aqueous conversion of [CeF3(H2O)4] (distorted pentagonal bipyramidal, doublet) to [CeF3(H2O)3] (octahedral, doublet), H₂O(l) used to balance the equation | ωB97M-V/SMD//B3LYP-D4 with no outer waters (remark: not checked against measurements) | ΔG⦵ at 25 °C -4.1 kJ/mol
aqueous conversion of [WO2(C6H5O)(OH)2]⁻ (trigonal bipyramidal, singlet, ligand bound by 1 phenolic O) to [WO2(C6H5O)(OH)2(H2O)]⁻ (octahedral, singlet, ligand bound by 1 phenolic O), balanced by liquid water; ligand, in any protonation state: phenolate | ωB97M-V/SMD//B3LYP-D4 with 12 explicit outer waters and a learned potential's vibrations (remark: not checked against measurements; unsure by about 10 kJ/mol) | ΔG⦵ at 25 °C 13.0 kJ/mol